| Formula | Space group | Method | Electron-phonon resistivity at 300 K [micro-ohm cm] | experiment |
|---|---|---|---|---|
| intermetallic CuAl | No. 131 | DFT (PBEsol) | 7 | CuAl (body-centered orthorhombic): resistivity 11.4 μΩ cm |
| BaMgCu | P4/nmm | r2SCAN meta-GGA | 29 | - |